First-principles data

| crystal | space group | case | theory | remark | result |
|---|---|---|---|---|---|
| α-quartz SiO2 | P3221 | interstitial Au, charge 0, spin 1/2, about C1 symmetry, nucleus: O with 2 Si at 1.62 to 1.63 Å, 2.65 Å from the atom with the most spin | HSE06 | this charge is never the stable one | isotropic hyperfine parameter a for ¹⁷O -17.5 MHz; ¹⁷O dipolar hyperfine coupling T (A∥ = a_iso + 2T) -2.22 MHz; electric quadrupole interaction constant eQV_zz/h of O-17 -5.57 MHz; EFG asymmetry (V_xx − V_yy)/V_zz 0.26; N↑ − N↓ in the atom's Voronoi cell 0.021 electrons; s-projected spin magnetization within the atom's PAW sphere 0.002 electrons |
| alpha-aluminium oxide | - | carbon substitutional on oxygen (CO), charge +3, spin 1/2, about C1 symmetry, nucleus: O with 1 C at 1.41 Å and 3 Al at 1.89 to 2.19 Å, 1.41 Å from the atom with the most spin | r²SCAN on HSE06 geometries | in a test radical the isotropic part was over 25% off the all-electron value | isotropic hyperfine parameter a for ¹⁷O -16.9 MHz; ¹⁷O dipolar hyperfine coupling T (A∥ = a_iso + 2T) -14.3 MHz |